Relaxed structures from a DFT study of W on Ti's site at the prismatic ⟨a⟩ edge dislocation in Ti (P63/mmc)

They can include metastable forms and reference structures, such as a clean host or a free molecule. Learned potentials proposed many of the starting structures, and made any amorphous part.

The defect in the dipole's cell (Ti647W), relaxed in PBEsol with the first 420 atoms held:
648
Lattice="39.0903 0 0 1.3669 30.2865 0 0 0 9.1859" pbc="T T T"
Ti 23.411 1.481 0.001
Ti 20.424 1.571 0.001
Ti 2.349 1.72 0.001
Ti 17.387 1.731 0.001
Ti 5.351 1.794 0.001
Ti 8.366 1.8 0.001
Ti 11.387 1.804 0.001
Ti 14.396 1.802 0.001
Ti 24.913 3.932 0.001
Ti 27.893 3.876 0.001
Ti 21.937 4.013 0.001
Ti 36.849 3.979 0.001
Ti 0.764 4.079 0.001
Ti 18.945 4.115 0.001
Ti 3.854 4.269 0.001
Ti 6.862 4.295 0.001
Ti 9.87 4.295 0.001
Ti 12.877 4.305 0.001
Ti 15.878 4.289 0.001
Ti 26.432 6.398 0.001
Ti 29.382 6.362 0.001
Ti 32.337 6.375 0.001
Ti 35.302 6.436 0.001
Ti 23.477 6.478 0.001
Ti 38.282 6.525 0.001
Ti 2.228 6.642 0.002
Ti 20.506 6.574 0.001
Ti 17.483 6.685 0.001
Ti 5.391 6.898 0.001
Ti 8.375 6.884 0.002
Ti 11.351 6.891 0.001
Ti 14.333 6.92 0.001
Ti 27.943 8.894 0.002
Ti 30.827 8.877 0.002
Ti 33.71 8.913 0.002
Ti 25.071 8.961 0.001
Ti 36.578 9 0.001
Ti 22.211 9.059 0.001
Ti 39.423 9.109 0.001
Ti 19.377 9.171 0.001
Ti 3.113 9.296 0.001
Ti 16.602 9.344 0.001
Ti 5.839 9.607 0.001
Ti 8.523 9.632 0
Ti 11.192 9.638 0.001
Ti 13.875 9.627 0
Ti 29.385 11.42 0.002
Ti 32.224 11.43 0.001
Ti 26.554 11.479 0.002
Ti 35.054 11.508 0.001
Ti 23.729 11.575 0.001
Ti 37.869 11.627 0.001
Ti 20.923 11.703 0.001
Ti 1.561 11.802 0.001
Ti 18.141 11.864 0.001
Ti 4.327 12.024 0.001
Ti 15.372 12.058 0
Ti 7.117 12.158 0
Ti 9.85 12.176 0
Ti 12.583 12.172 0
Ti 25.189 14.102 0.001
Ti 22.401 14.231 0.001
Ti 19.621 14.385 0.001
Ti 2.85 14.49 0
Ti 16.836 14.532 0
Ti 5.649 14.619 0
Ti 14.035 14.642 0
Ti 8.451 14.713 0
Ti 11.234 14.721 0
Ti 23.858 16.759 0.001
Ti 21.082 16.904 0.001
Ti 18.288 17.035 0.001
Ti 15.478 17.134 0
Ti 7.008 17.199 0
Ti 12.66 17.216 0
Ti 9.834 17.254 0
Ti 22.557 19.407 0.001
Ti 19.756 19.527 0.001
Ti 16.933 19.626 0.001
Ti 8.393 19.742 0
Ti 14.098 19.705 0
Ti 11.25 19.751 0
Ti 21.252 21.999 0.001
Ti 18.423 22.095 0.001
Ti 6.919 22.209 0
Ti 9.806 22.24 0
Ti 12.693 22.23 0
Ti 15.567 22.177 0
Ti 17.145 24.63 0.001
Ti 20.098 24.551 0.001
Ti 8.299 24.703 0.001
Ti 11.252 24.716 0.001
Ti 14.201 24.69 0
Ti 21.702 26.948 0.001
Ti 6.763 27.138 0.001
Ti 15.732 27.129 0.001
Ti 18.709 27.059 0.001
Ti 9.754 27.17 0.001
Ti 12.748 27.167 0.001
Ti 23.264 29.322 0.001
Ti 20.234 29.476 0.001
Ti 5.241 29.573 0.001
Ti 8.236 29.614 0.001
Ti 11.249 29.623 0.001
Ti 14.257 29.614 0.001
Ti 17.243 29.571 0.001
Ti 21.884 0.766 2.297
Ti 18.854 0.921 2.297
Ti 3.864 1.004 2.298
Ti 6.856 1.041 2.298
Ti 9.875 1.048 2.298
Ti 12.889 1.037 2.298
Ti 15.872 0.995 2.297
Ti 26.385 3.129 2.298
Ti 23.403 3.187 2.298
Ti 20.412 3.292 2.297
Ti 38.373 3.281 2.298
Ti 2.346 3.454 2.298
Ti 5.339 3.489 2.298
Ti 8.357 3.471 2.298
Ti 11.383 3.473 2.298
Ti 14.395 3.491 2.297
Ti 17.376 3.454 2.297
Ti 24.949 5.619 2.298
Ti 27.9 5.572 2.298
Ti 30.854 5.567 2.298
Ti 33.814 5.604 2.298
Ti 22 5.694 2.297
Ti 36.776 5.669 2.298
Ti 0.678 5.772 2.298
Ti 19.022 5.796 2.297
Ti 3.771 5.925 2.298
Ti 6.843 5.861 2.298
Ti 9.865 5.852 2.298
Ti 12.887 5.869 2.298
Ti 15.95 5.94 2.297
Ti 29.377 8.042 2.298
Ti 23.627 8.146 2.298
Ti 26.494 8.072 2.298
Ti 32.266 8.056 2.298
Ti 35.148 8.111 2.298
Ti 20.787 8.239 2.297
Ti 38.002 8.199 2.298
Ti 1.756 8.311 2.298
Ti 7.156 8.42 2.299
Ti 9.861 8.409 2.297
Ti 12.566 8.43 2.298
Ti 17.958 8.35 2.297
Ti 4.507 8.522 2.297
Ti 15.214 8.545 2.297
Ti 27.948 10.547 2.298
Ti 30.805 10.533 2.298
Ti 25.107 10.613 2.298
Ti 33.66 10.571 2.298
Ti 22.278 10.708 2.297
Ti 36.501 10.655 2.298
Ti 19.467 10.822 2.297
Ti 39.325 10.765 2.298
Ti 3.027 10.933 2.298
Ti 8.491 11.031 2.296
Ti 11.216 11.036 2.297
Ti 16.682 10.976 2.297
Ti 5.783 11.106 2.297
Ti 13.925 11.126 2.296
Ti 26.55 13.103 2.298
Ti 23.738 13.198 2.298
Ti 20.94 13.322 2.297
Ti 1.539 13.408 2.297
Ti 18.159 13.468 2.297
Ti 4.312 13.583 2.297
Ti 15.382 13.616 2.296
Ti 7.101 13.678 2.296
Ti 9.845 13.676 2.296
Ti 12.59 13.691 2.296
Ti 25.184 15.696 2.298
Ti 22.398 15.835 2.297
Ti 19.62 15.993 2.297
Ti 16.836 16.133 2.297
Ti 5.642 16.208 2.297
Ti 14.029 16.231 2.296
Ti 8.444 16.283 2.297
Ti 11.225 16.29 2.296
Ti 21.103 18.517 2.297
Ti 18.306 18.656 2.297
Ti 6.988 18.82 2.297
Ti 12.653 18.835 2.297
Ti 15.484 18.76 2.297
Ti 9.82 18.866 2.297
Ti 19.839 21.173 2.297
Ti 16.987 21.277 2.297
Ti 8.358 21.395 2.297
Ti 11.242 21.402 2.297
Ti 14.12 21.357 2.297
Ti 21.61 23.662 2.297
Ti 15.668 23.847 2.297
Ti 18.626 23.76 2.297
Ti 6.816 23.886 2.297
Ti 9.772 23.919 2.297
Ti 12.721 23.905 2.297
Ti 20.179 26.227 2.297
Ti 17.201 26.312 2.297
Ti 8.265 26.399 2.297
Ti 11.247 26.414 2.297
Ti 14.226 26.38 2.297
Ti 21.695 28.668 2.297
Ti 6.75 28.849 2.297
Ti 15.731 28.833 2.297
Ti 18.706 28.764 2.297
Ti 9.744 28.885 2.297
Ti 12.745 28.879 2.297
Ti 23.411 1.481 4.594
Ti 20.424 1.571 4.594
Ti 2.349 1.72 4.594
Ti 17.387 1.73 4.594
Ti 5.351 1.794 4.594
Ti 8.366 1.8 4.594
Ti 11.387 1.803 4.594
Ti 14.396 1.802 4.594
Ti 24.913 3.932 4.594
Ti 27.893 3.875 4.594
Ti 21.937 4.013 4.594
Ti 36.849 3.979 4.594
Ti 0.764 4.079 4.594
Ti 18.945 4.115 4.594
Ti 3.854 4.269 4.594
Ti 6.862 4.295 4.594
Ti 9.87 4.295 4.594
Ti 12.877 4.305 4.594
Ti 15.878 4.289 4.594
Ti 26.432 6.398 4.594
Ti 29.382 6.362 4.594
Ti 32.337 6.375 4.594
Ti 35.302 6.436 4.594
Ti 23.477 6.478 4.594
Ti 38.282 6.525 4.594
Ti 2.228 6.642 4.595
Ti 20.506 6.574 4.594
Ti 17.483 6.685 4.594
Ti 5.39 6.898 4.594
Ti 8.375 6.884 4.595
Ti 11.351 6.89 4.594
Ti 14.332 6.92 4.594
Ti 27.943 8.894 4.594
Ti 30.827 8.877 4.595
Ti 33.71 8.913 4.595
Ti 25.071 8.961 4.594
Ti 36.578 9 4.594
Ti 22.211 9.059 4.594
Ti 39.423 9.109 4.594
Ti 19.377 9.171 4.594
Ti 3.113 9.296 4.594
Ti 16.602 9.344 4.594
Ti 5.839 9.607 4.594
Ti 8.523 9.632 4.593
Ti 11.192 9.638 4.594
Ti 13.875 9.628 4.593
Ti 29.385 11.419 4.595
Ti 32.224 11.43 4.594
Ti 26.554 11.479 4.594
Ti 35.054 11.508 4.594
Ti 23.729 11.575 4.594
Ti 37.869 11.626 4.594
Ti 20.923 11.703 4.594
Ti 1.561 11.802 4.594
Ti 18.142 11.864 4.594
Ti 4.327 12.024 4.593
Ti 15.372 12.058 4.593
Ti 7.117 12.158 4.593
Ti 9.85 12.176 4.593
Ti 12.583 12.172 4.593
Ti 25.189 14.102 4.594
Ti 22.401 14.23 4.594
Ti 19.621 14.385 4.594
Ti 2.85 14.49 4.593
Ti 16.836 14.532 4.593
Ti 5.649 14.619 4.593
Ti 14.035 14.642 4.593
Ti 8.451 14.714 4.593
Ti 11.234 14.721 4.593
Ti 23.858 16.759 4.594
Ti 21.082 16.904 4.594
Ti 18.288 17.035 4.594
Ti 15.478 17.134 4.593
Ti 7.008 17.199 4.593
Ti 12.66 17.216 4.593
Ti 9.834 17.254 4.593
Ti 22.557 19.407 4.594
Ti 19.756 19.527 4.594
Ti 16.933 19.626 4.593
Ti 8.393 19.742 4.593
Ti 14.098 19.705 4.593
Ti 11.25 19.751 4.593
Ti 21.252 21.999 4.594
Ti 18.423 22.095 4.593
Ti 6.919 22.209 4.593
Ti 9.806 22.24 4.593
Ti 12.693 22.23 4.593
Ti 15.567 22.177 4.593
Ti 17.145 24.63 4.593
Ti 20.098 24.551 4.594
Ti 8.299 24.703 4.593
Ti 11.252 24.716 4.593
Ti 14.201 24.69 4.593
Ti 21.702 26.948 4.594
Ti 6.763 27.138 4.594
Ti 15.732 27.129 4.594
Ti 18.709 27.059 4.594
Ti 9.754 27.17 4.594
Ti 12.748 27.167 4.594
Ti 23.264 29.322 4.594
Ti 20.234 29.476 4.594
Ti 5.241 29.573 4.594
Ti 8.236 29.614 4.594
Ti 11.249 29.623 4.594
Ti 14.257 29.615 4.594
Ti 17.243 29.571 4.594
Ti 21.884 0.766 6.89
Ti 18.854 0.92 6.89
Ti 3.864 1.004 6.89
Ti 6.856 1.041 6.891
Ti 9.875 1.048 6.891
Ti 12.889 1.037 6.89
Ti 15.872 0.995 6.89
Ti 26.385 3.129 6.891
Ti 23.403 3.187 6.89
Ti 20.412 3.292 6.89
Ti 38.373 3.281 6.891
Ti 2.346 3.454 6.891
Ti 5.339 3.489 6.891
Ti 8.357 3.471 6.891
Ti 11.383 3.473 6.891
Ti 14.395 3.491 6.89
Ti 17.376 3.454 6.89
Ti 24.949 5.619 6.891
Ti 27.901 5.572 6.891
Ti 30.854 5.567 6.891
Ti 33.814 5.604 6.891
Ti 22 5.694 6.89
Ti 36.776 5.669 6.891
Ti 0.678 5.773 6.891
Ti 19.022 5.796 6.89
Ti 3.771 5.925 6.891
Ti 6.843 5.861 6.89
Ti 9.865 5.852 6.891
Ti 12.887 5.869 6.891
Ti 15.95 5.94 6.89
Ti 29.377 8.042 6.891
Ti 23.627 8.146 6.891
Ti 26.494 8.072 6.891
Ti 32.266 8.056 6.891
Ti 35.148 8.111 6.891
Ti 20.787 8.239 6.89
Ti 38.002 8.199 6.891
Ti 1.756 8.311 6.891
Ti 7.156 8.42 6.893
Ti 9.861 8.409 6.89
Ti 12.566 8.43 6.89
Ti 17.958 8.35 6.89
Ti 4.507 8.522 6.89
Ti 15.214 8.545 6.89
Ti 27.948 10.547 6.891
Ti 30.805 10.533 6.891
Ti 25.107 10.613 6.891
Ti 33.66 10.571 6.891
Ti 22.278 10.708 6.89
Ti 36.501 10.655 6.891
Ti 19.467 10.822 6.89
Ti 39.325 10.765 6.891
Ti 3.027 10.933 6.891
Ti 8.491 11.031 6.889
Ti 11.216 11.037 6.89
Ti 16.682 10.977 6.89
Ti 5.783 11.106 6.89
Ti 13.925 11.126 6.889
Ti 26.55 13.103 6.891
Ti 23.738 13.198 6.891
Ti 20.94 13.322 6.89
Ti 1.539 13.408 6.89
Ti 18.159 13.468 6.89
Ti 4.312 13.583 6.89
Ti 15.382 13.616 6.889
Ti 7.101 13.678 6.889
Ti 9.845 13.676 6.89
Ti 12.59 13.691 6.889
Ti 25.184 15.696 6.891
Ti 22.398 15.835 6.89
Ti 19.62 15.993 6.89
Ti 16.835 16.133 6.89
Ti 5.642 16.209 6.89
Ti 14.029 16.231 6.89
Ti 8.444 16.283 6.89
Ti 11.226 16.29 6.89
Ti 21.103 18.517 6.89
Ti 18.306 18.656 6.89
Ti 6.988 18.82 6.89
Ti 12.653 18.835 6.89
Ti 15.484 18.76 6.89
Ti 9.82 18.866 6.89
Ti 19.839 21.173 6.89
Ti 16.987 21.277 6.89
Ti 8.358 21.395 6.89
Ti 11.242 21.402 6.89
Ti 14.12 21.357 6.89
Ti 21.61 23.662 6.89
Ti 15.668 23.847 6.89
Ti 18.626 23.76 6.89
Ti 6.816 23.886 6.89
Ti 9.772 23.919 6.89
Ti 12.721 23.905 6.89
Ti 20.179 26.227 6.89
Ti 17.201 26.312 6.89
Ti 8.265 26.399 6.89
Ti 11.247 26.414 6.89
Ti 14.226 26.38 6.89
Ti 21.695 28.668 6.89
Ti 6.75 28.849 6.89
Ti 15.731 28.832 6.89
Ti 18.706 28.764 6.89
Ti 9.744 28.885 6.89
Ti 12.745 28.879 6.89
Ti 26.395 1.415 0
Ti 29.389 1.384 0.005
Ti 32.385 1.405 0.001
Ti 35.377 1.464 0
Ti 38.383 1.557 0.003
Ti 30.874 3.867 -0.001
Ti 33.859 3.907 0.004
Ti 27.993 14.008 0.003
Ti 30.797 13.982 0.003
Ti 36.38 14.155 0.004
Ti 39.16 14.317 0.001
Ti 26.631 16.622 0.003
Ti 32.16 16.603 0.004
Ti 37.683 16.829 0.003
Ti 1.382 16.982 0.003
Ti 4.19 17.1 -0.001
Ti 28.06 19.145 0.006
Ti 30.759 19.195 0.014
Ti 36.2 19.32 0.027
Ti 2.711 19.582 -0.001
Ti 5.546 19.677 0.002
Ti 26.761 21.738 0.008
Ti 29.389 21.842 0.001
Ti 32.04 21.819 0.037
Ti 24.054 21.885 0
Ti 1.194 22.037 0.008
Ti 35.413 24.387 0.048
Ti 23.092 24.453 0.003
Ti 5.344 24.653 0.003
Ti 30.783 26.776 0.017
Ti 33.814 26.772 0
Ti 39.86 26.963 0.005
Ti 29.256 29.218 0.004
Ti 35.279 29.245 0.013
Ti 26.253 29.252 0.003
Ti 2.238 29.477 0
Ti 30.893 0.642 2.298
Ti 24.877 0.683 2.297
Ti 27.872 0.652 2.298
Ti 33.897 0.694 2.298
Ti 36.907 0.778 2.298
Ti 0.869 0.932 2.298
Ti 29.38 3.104 2.298
Ti 32.368 3.122 2.298
Ti 35.368 3.179 2.298
Ti 29.378 13.043 2.298
Ti 32.211 13.051 2.298
Ti 35.032 13.133 2.297
Ti 37.842 13.254 2.298
Ti 27.984 15.591 2.298
Ti 30.788 15.557 2.298
Ti 33.582 15.61 2.298
Ti 36.373 15.753 2.297
Ti 39.15 15.92 2.297
Ti 2.839 16.088 2.297
Ti 29.407 18.075 2.297
Ti 32.167 18.115 2.297
Ti 26.631 18.16 2.298
Ti 34.873 18.225 2.297
Ti 23.872 18.342 2.297
Ti 37.659 18.435 2.297
Ti 1.341 18.606 2.297
Ti 4.156 18.725 2.297
Ti 28.087 20.612 2.298
Ti 30.738 20.622 2.297
Ti 33.421 20.64 2.297
Ti 25.388 20.845 2.297
Ti 36.045 20.988 2.297
Ti 22.648 21.051 2.297
Ti 38.853 21.097 2.297
Ti 2.616 21.233 2.297
Ti 5.479 21.334 2.297
Ti 27.801 23.347 2.298
Ti 30.787 23.388 2.298
Ti 33.785 23.394 2.297
Ti 24.669 23.55 2.298
Ti 36.987 23.593 2.297
Ti 39.959 23.718 2.297
Ti 3.852 23.806 2.297
Ti 32.297 25.94 2.297
Ti 26.249 25.977 2.298
Ti 29.249 25.965 2.297
Ti 23.177 26.125 2.297
Ti 35.321 26.064 2.297
Ti 38.362 26.144 2.297
Ti 2.299 26.264 2.297
Ti 5.28 26.345 2.297
Ti 24.733 28.514 2.297
Ti 27.738 28.465 2.297
Ti 30.766 28.469 2.297
Ti 33.758 28.471 2.297
Ti 36.821 28.547 2.297
Ti 39.849 28.697 2.297
Ti 3.763 28.785 2.297
Ti 35.414 24.386 4.546
Ti 26.394 1.415 4.596
Ti 29.39 1.384 4.591
Ti 32.385 1.405 4.595
Ti 35.376 1.464 4.596
Ti 38.383 1.557 4.593
Ti 30.874 3.867 4.596
Ti 33.859 3.908 4.592
Ti 27.993 14.008 4.593
Ti 30.797 13.982 4.593
Ti 33.587 14.039 4.597
Ti 36.379 14.155 4.591
Ti 39.16 14.317 4.594
Ti 26.631 16.621 4.593
Ti 29.407 16.559 4.597
Ti 32.16 16.603 4.591
Ti 34.91 16.683 4.598
Ti 37.683 16.828 4.592
Ti 1.382 16.982 4.591
Ti 4.19 17.1 4.594
Ti 28.06 19.145 4.59
Ti 30.759 19.194 4.581
Ti 25.326 19.259 4.598
Ti 33.478 19.27 4.649
Ti 36.2 19.32 4.567
Ti 38.985 19.458 4.601
Ti 2.711 19.582 4.595
Ti 5.545 19.677 4.592
Ti 26.761 21.738 4.584
Ti 29.389 21.842 4.594
Ti 32.039 21.818 4.559
Ti 24.054 21.885 4.594
Ti 37.464 21.916 4.597
Ti 1.194 22.037 4.586
Ti 4.044 22.136 4.595
Ti 26.233 24.343 4.597
Ti 29.295 24.402 4.601
Ti 32.367 24.365 4.639
Ti 23.092 24.453 4.592
Ti 38.493 24.469 4.613
Ti 2.385 24.575 4.596
Ti 5.344 24.653 4.591
Ti 24.748 26.785 4.597
Ti 27.752 26.779 4.597
Ti 30.783 26.776 4.578
Ti 33.814 26.771 4.595
Ti 36.833 26.82 4.6
Ti 39.861 26.963 4.59
Ti 3.776 27.072 4.596
Ti 29.256 29.218 4.591
Ti 32.276 29.211 4.607
Ti 35.279 29.245 4.582
Ti 26.254 29.252 4.592
Ti 38.286 29.333 4.598
Ti 2.238 29.477 4.595
Ti 34.72 21.923 4.699
Ti 27.881 0.648 6.891
Ti 24.876 0.681 6.891
Ti 30.886 0.655 6.891
Ti 33.895 0.678 6.891
Ti 36.911 0.78 6.891
Ti 0.864 0.932 6.891
Ti 29.376 3.1 6.891
Ti 32.378 3.122 6.891
Ti 35.363 3.18 6.891
Ti 29.377 13.044 6.891
Ti 32.21 13.051 6.891
Ti 35.034 13.135 6.891
Ti 37.84 13.254 6.89
Ti 27.981 15.586 6.891
Ti 30.793 15.555 6.891
Ti 33.58 15.624 6.89
Ti 36.372 15.744 6.89
Ti 39.151 15.921 6.89
Ti 2.838 16.086 6.89
Ti 29.403 18.076 6.891
Ti 32.13 18.105 6.89
Ti 26.634 18.154 6.891
Ti 34.91 18.232 6.89
Ti 23.87 18.344 6.89
Ti 37.652 18.412 6.89
Ti 1.349 18.594 6.89
Ti 4.16 18.729 6.89
Ti 28.077 20.597 6.891
Ti 30.723 20.575 6.89
Ti 25.394 20.862 6.89
Ti 33.334 20.933 6.89
Ti 36.088 20.858 6.89
Ti 22.649 21.049 6.89
Ti 38.871 21.112 6.89
Ti 2.61 21.238 6.89
Ti 5.48 21.331 6.89
Ti 27.817 23.328 6.891
Ti 30.802 23.317 6.89
Ti 24.658 23.557 6.891
W 33.876 23.571 6.89
Ti 36.853 23.551 6.89
Ti 39.965 23.694 6.89
Ti 3.86 23.812 6.89
Ti 26.261 25.972 6.891
Ti 29.273 25.961 6.89
Ti 32.261 25.996 6.89
Ti 35.292 25.984 6.89
Ti 23.175 26.123 6.89
Ti 38.372 26.149 6.89
Ti 2.284 26.262 6.89
Ti 5.28 26.342 6.89
Ti 24.737 28.514 6.89
Ti 27.736 28.471 6.89
Ti 30.744 28.455 6.89
Ti 33.8 28.474 6.89
Ti 36.794 28.546 6.89
Ti 39.845 28.685 6.89
Ti 3.764 28.787 6.89
Ti 33.478 19.27 9.132
Ti 34.72 21.923 9.081
Ti 32.367 24.365 9.142
Ti 33.587 14.039 9.184
Ti 29.407 16.559 9.184
Ti 34.91 16.682 9.183
Ti 25.326 19.259 9.183
Ti 38.985 19.458 9.179
Ti 37.464 21.916 9.183
Ti 4.044 22.136 9.185
Ti 26.233 24.343 9.184
Ti 29.296 24.402 9.179
Ti 38.492 24.47 9.167
Ti 2.385 24.575 9.184
Ti 24.748 26.785 9.184
Ti 27.753 26.779 9.184
Ti 36.833 26.82 9.181
Ti 3.776 27.073 9.184
Ti 32.276 29.211 9.174
Ti 38.286 29.334 9.182
